Calculated properties

transition-state theory on ωB97M-V//r2SCAN+rVV10 with a CCSD(T) cluster correction predicts that the reaction N-H* + Si2H6 → N-SiH3* + SiH4 (first ligand exchange) on β-Si3N4(0001) with 6.0 surface NH2 and 6.0 surface NH species per square nanometre (lateral cell area of 1.50 nm²) (remark: r2SCAN+rVV10 missed its lab check on barriers) has a log10 of the rate constant of crossing the barrier in s⁻¹ (from the adsorbed state, 300 °C) of -0.2 and a log10 of the rate constant of crossing the barrier in s⁻¹ (from the adsorbed state, 400 °C) of 1.6.
rev-vdW-DF2 gives the elementary step CH2CH* → CH2* + CH* on Ni-terminated δ-phase Ni2Si(100) (b < a < c setting) (remark: not checked against measurements) a reaction energy (each species adsorbed separately) of 0.80 eV.
rev-vdW-DF2 gives CH2NH* → CHNH* + H* on Co(0001) a C-H distance in the transition state (breaking bond) of 1.54 Å, a magnitude of the transition state's imaginary frequency (rigid slab) of 806 cm-1, a net Bader charge on the adsorbate in the transition state of -0.57 e and a zero-point correction to the forward barrier of -0.11 eV.
r2SCAN-D4//PBE0-D3(BJ) predicts that the gas-phase reaction BiH2(OEt) → BiH + EtOH (remark: not checked against measurements; the products need a change of spin) has an activation enthalpy at 298 K (one step) of 138.5 kJ/mol.